DFT results

Task: estimate the r²SCAN ΔSCF on r²SCAN+rVV10 geometries result for a C atom (in C6H18SbSi2Sn; bonded to 3 H and Si; one of 6 alike) of the adsorbed product of the step O-SnCl* + Sb(SiMe3)3 → O-Sn(Sb(SiMe3)2)* + SiMe3Cl (earlier: SnCl2 binds at O-H and loses Cl as HCl) on (101) surface of α-cristobalite SiO2 with a single-silanol density of 4.9 nm⁻² (surface coverage 0.61 nm⁻²) (remark: its lab check passed, but had no case like this; the product may have lower forms; less sure, as electrons probably drifted into a level that the hole pulls down).
Answer: EB(C 1s) (adsorbate-free surface E_vac = 0, calibrated to one experimental line) 289.35 eV

Q: What does PBEsol ΔSCF on r²SCAN+rVV10 geometries give for a C atom (in C9H16HfN2; bonded to 2 H, N and Hf) of the adsorbed product of the step O-Hf(C5H5)(NMe2)2* + O → O-Hf(C5H5)(NMe2)(NMeCH2)* + OH (earlier: HfCp(NMe2)3 binds at O-H and loses NMe2 as HNMe2) on hydroxylated monoclinic HfO2(-111), with 2.3 terminal OH and 2.3 bridging OH per nm² (coverage 0.76 per nm²) (remark: its lab check passed, but had no case like this; the product may have lower forms)?
A: The EB(C 1s) (adsorbate-free surface E_vac = 0, calibrated to one experimental line) is 289.49 eV.